DFT results

| formula | space group | system | method | remark | result |
|---|---|---|---|---|---|
| Nb2Ti3C4 | C2/m | - | r²SCAN | - | mean on site force constant (Ti) 269 N/m; mean on site force constant (Nb) 295 N/m; mean on site force constant (C) 253 N/m |
| ZnAg2BaF8 | P-1 | - | r²SCAN | - | rms displacement at 298 K (Zn, a) 0.116 Å; rms displacement at 298 K (Zn, b) 0.100 Å; rms displacement at 298 K (Zn, c) 0.096 Å; rms displacement at 298 K (F, a) 0.144 Å; rms displacement at 298 K (F, b) 0.139 Å; rms displacement at 298 K (F, c) 0.133 Å |
| Mn20W3C6 | R-3m | - | r²SCAN | - | calculated band gap with spin-orbit coupling 0.00 eV |
| SnBaTeO6 | P-31c | - | r²SCAN | - | highest polar longitudinal frequency 692 cm-1 |
| V2Ba2O7 | P-1 | - | r²SCAN | - | strongest infrared line 790 cm-1; strongest infrared line's intensity 1403 km/mol; total infrared intensity 9167 km/mol; highest polar longitudinal frequency 974 cm-1 |
| Sr3B2O6 | R-3c | - | r²SCAN | - | strongest Raman line 907 cm-1; strongest Raman line percent of area 24; strongest Raman line efficiency 16 ×10⁻⁹ per cm per sr; total Raman efficiency 67 ×10⁻⁹ per cm per sr; mean electronic permittivity 2.94 |
| AgZnS2O8 | C2/m | - | r²SCAN | has imaginary modes; may be too low, without LO-TO splitting | highest phonon frequency 1207 cm-1 |
| LaFe3B4O12 | R32 | calculated at 600 K | r2SCAN+U | - | cubic forces at classical thermal displacements percent of harmonic 19; four phonon percent of heat carrying phonons scattering 27; tunnelling percent of conductivity 36 |
| Ti4Fe3CaO12 | Im-3 | - | HSE | - | electronic permittivity 5.78; refractive index 2.40; birefringence 0.000; reflectance below the gap 0.170; electronic polarisability 30.7 Å³ per formula unit |
| InGeTaO6 | P-31c | n-type conduction | r2SCAN with spin–orbit coupling | - | Seebeck coefficient at 300 K (doping 1e+18 per cm³) -382 μV/K; Seebeck coefficient at 300 K (doping 1e+19 per cm³) -194 μV/K; Seebeck coefficient at 300 K (doping 1e+20 per cm³) -69 μV/K; Seebeck coefficient at 300 K (doping 1e+21 per cm³) -51 μV/K |
| NiZnF5 | C2/c | - | HSE | - | electronic permittivity 2.86; refractive index 1.69; birefringence 0.212; reflectance below the gap 0.066; electronic polarisability 7.43 Å³ per formula unit |
| CaRh6As4 | P-6m2 | - | r²SCAN | - | resistivity rise at 300 K 0.36 % per K; resistivity at 77 K 11 μΩ cm; resistivity of 8nm wire along best of three axes at 300 K 84 μΩ cm; current weighted mean free path at 300 K 3.4 nm; Drude lifetime at 300 K 8.2 fs; electronic thermal conductivity by Wiedemann Franz at 300 K 12 W/(m K) |
| CrMn3La3SrO12 | R3 | - | r2SCAN+U | - | vibrational free energy (50 K) 59 meV/atom; vibrational free energy (100 K) 57 meV/atom; vibrational free energy (200 K) 47 meV/atom; vibrational free energy (298 K) 29 meV/atom; vibrational free energy (600 K) -63 meV/atom; vibrational free energy (1000 K) -243 meV/atom |
| GaRhRuTi | F-43m | calculated at 300 K | r²SCAN | - | cubic forces at classical thermal displacements percent of harmonic 11; four phonon percent of heat carrying phonons scattering 10; tunnelling percent of conductivity 0.00 |
| Mg2ZnMoN4 | I-42m | at 300 K | r²SCAN | - | lattice thermal conductivity within one 100 nm grain (a) 13 W/(m K); lattice thermal conductivity within one 100 nm grain (b) 13 W/(m K); lattice thermal conductivity within one 100 nm grain (c) 8.9 W/(m K) |
| wurtzite-stannite HgCu2GeS4 | Pmn21 | - | r²SCAN | - | static permittivity 14 |